Computed values

[RPBE//rev-vdW-DF2] adlayer of AlF on the Al termination of Ni2Al3(10-11), surface cell area 1.21 nm² (remark: not checked against measurements): mean adsorption energy per adsorbate (negative if bound) (0.8 per nm²) = -1.98 eV, mean adsorption energy per adsorbate (negative if bound) (8.3 per nm²) = -1.70 eV, mean adsorption energy per adsorbate (negative if bound) (10.8 per nm²) = -1.60 eV, mean adsorption energy per adsorbate (negative if bound) (11.6 per nm²) = -1.55 eV, mean adsorption energy per adsorbate (negative if bound) (12.4 per nm²) = -1.47 eV
[rev-vdW-DF2] NO(ads) on Ir(100), surface cell area 1.19 nm²: mean adsorption energy per adsorbate (negative if bound) (0.8 per nm²) = -2.60 eV, mean adsorption energy per adsorbate (negative if bound) (3.4 per nm²) = -2.62 eV, mean adsorption energy per adsorbate (negative if bound) (5.0 per nm²) = -2.59 eV, mean adsorption energy per adsorbate (negative if bound) (6.7 per nm²) = -2.57 eV, mean adsorption energy per adsorbate (negative if bound) (8.4 per nm²) = -2.53 eV, mean adsorption energy per adsorbate (negative if bound) (10.1 per nm²) = -2.49 eV